Co(acac)2 adsorbed on Si-terminated CoSi2(111) precovered with 8.1 H per nm², 1.49 nm² cell, acac: acetylacetonate by rev-vdW-DF2 (remark: the layer has a lower arrangement that the search missed) -> length of the longest Co-O bond within the adsorbed species 2.09 Å, length of the longest C-O bond within the adsorbed species 1.48 Å